formula & space group & system & functional & remark & result \\
\hline
Zr$_{48}$Si$_{15}$Bi & P1 & - & r2SCAN meta-GGA & - & E$_{f}$ -0.6 eV atom⁻¹ \\
W$_{4}$NbTa$_{4}$ (301) surface & I4/mmm & - & r2SCAN meta-GGA & - & surface energy per unit area 2.9 J m⁻² \\
MgFeSiO4 & Pnma & element: O, u: Fe 0.5 & r²SCAN+U with 0.5 eV on Fe & - & formation energy of a surface O vacancy 5.63 eV \\
Zr$_{15}$SbO$_{32}$ & P1 & - & PBE0 & the magnetic order is undecided & largest atomic magnetic moment 0.14 Bohr magnetons; magnetisation μ$_{0M}$ 0.02 T \\
Pr3BiO6 & R-3 & (21-34) surface & r2SCAN meta-GGA & - & surface energy per unit area 0.9 J m⁻² \\
In$_{2}$CuSe$_{4}$ & Fd$\bar{3}$m & - & r²SCAN+rVV10 & - & E$_{f}$ -0.5 eV atom⁻¹ \\
Ni$_{4}$MgO$_{8}$ (0001) surface & R$\bar{3}$m & - & band alignment (HSE06, as a correction to r²SCAN+U) & - & conduction-band discontinuity ΔE$_{C}$ with respect to GaAs (HSE06 hybrid functional) 0.57 eV; HSE06 valence band offset (hole barrier) from GaAs 0.01 eV; lower of the electron and hole barriers from GaAs (HSE06, most stable facet) 0.01 eV \\
Mn$_{12}$Hf$_{2}$P$_{7}$ & P$\bar{6}$ & - & r2SCAN meta-GGA & - & minimum anti-site pair energy 0.96 eV \\
TiRh8 & I4/mmm & - & r2SCAN meta-GGA & - & elongation of the equilibrium crystal habit 1.03; flatness of the equilibrium crystal shape 1; fractional area of the dominant set of symmetry-equivalent faces on the Wulff polyhedron 43 %; average surface energy γ$_{avg}$ of the Wulff particle 2.34 J m⁻²; formation energy of a 5 nm nanoparticle -0.020 eV atom⁻¹; sphericity Ψ of the equilibrium particle shape 0.96 \\
Ga$_{4}$CdSb$_{4}$Se & R3m & - & HSE06 hybrid DFT & - & calculated E$_{g}$^dir 0.80 eV; calculated band gap including spin-orbit coupling 0.56 eV \\
CdZr & P4/mmm & - & r2SCAN meta-GGA & - & volume per atom 22 Å3/atom \\
MgZnTe2 & P-4m2 & Sn on Te's site & r²SCAN+rVV10, against HSE06's band edges & - & position of the defect's donor level below E$_{CBM}$ 1.88 eV; E$_{A}$ − E$_{V}$ 1.32 eV; min(E$_{T}$ − E$_{V}$, E$_{C}$ − E$_{T}$) for the deepest defect level 1.23 eV \\